Calculated properties

crystal & case & functional & remark & ground-state partial charge on W from Bader analysis [e] & Bader charge on core-ionised W, counting the hole's positive charge [e] \\
\hline
W(110) with one threefold-site O atom per two top-layer W atoms (2×1 periodicity) & surface W atom (bonded to H, O and 10 W, and to Si of the adsorbate; 1.1 Å below the adsorbate-free surface's top heavy atom) beside the adsorbed product of the step SiH3(NiPr2) → SiH3* + NiPr2*, at a coverage of 0.88/nm² & r2SCAN on r2SCAN+rVV10 geometries & the product may have lower forms & 0.49 & -0.10 \\